Formula; Case; Theory; Remark; N 1s core ionization energy (relative to the vacuum level of the surface with no adsorbate, calibrated using one experimental peak) [eV]; N 1s BE shift from the substrate signal [eV]
a-Si3N4 whose surface holds 4.3 F and 4.3 NH per nm²; "surface N atom (bonded to H and 2 Si, and to Al of the adsorbate; 0.8 Å below the adsorbate-free surface's top heavy atom) beside intact adsorbed AlMe2Cl, at a coverage of 0.86/nm²"; HSE06 ΔSCF on r2SCAN+rVV10 geometries; "its lab check passed, but had no case like this; one small patch, and a learned potential made the glass; the surface is metastable, as it has a lower form"; 403.79; 0.88